First-principles data

We ran DFT (LDA) on the (111) surface plane of TaV2 Laves phase in Fd-3m and found that its surface energy is 3.1 J/m².
We ran DFT (r2SCAN) on the (100) surface plane of FeCo4Ni4 in I4/mmm and found that its surface energy is 2.5 J/m².
We ran DFT (r2SCAN) on the (102) surface plane of YAg16Ga7B8S32 in I-4 and found that its surface energy is 0.4 J/m².
We ran DFT (r2SCAN) on the (114) surface of LiAg3Cu4Al8Te16 in I-4 and found that its surface energy is 0.4 J/m².
We ran DFT (r2SCAN) on the (22-1) surface plane of Mg2BN2Br in C2/c and found that its surface energy is 0.7 J/m².
We ran DFT (r2SCAN) on the (312) surface plane of AcCu2Zn9 in I4_1/amd and found that its surface energy is 1.3 J/m².
When the (102) surface of HfAs2 in Pnma is calculated with DFT (r2SCAN), the surface energy is 1.1 J/m².
We ran DFT (r2SCAN) on the (201) surface plane of Nd2PtO4 in Cmce and found that its surface energy is 1.4 J/m².
We ran DFT (r2SCAN) on the (103) surface plane of tetragonal MnV2O4 in I4_1/amd and found that its surface energy is 1.5 J/m².
When the (011) surface plane of Cs3(SeH)Se in P2_1/c is calculated with r²SCAN+rVV10, the surface energy is 0.2 J/m².
We ran r²SCAN+rVV10 on the (210) surface of Pb3Ge in P-4m2 and found that its surface energy is 0.3 J/m².
When the (100) surface plane of Ta4GaSi in P4/mcc is calculated with DFT (r2SCAN), the surface energy is 2.8 J/m².
When the (110) surface plane of GaGeO3 in C2/c is calculated with DFT (r2SCAN), the surface energy is 0.2 J/m².
When the (211) surface plane of Ti2CrRh in P4/mmm is calculated with DFT (r2SCAN), the surface energy is 2.5 J/m².
We ran DFT (r2SCAN) on the (210) surface of Zr2CoNi in Fm-3m and found that its surface energy is 2.1 J/m².
We ran r²SCAN+rVV10 on the (211) surface plane of CuHgSe2 in I-42d and found that its surface energy is 0.5 J/m².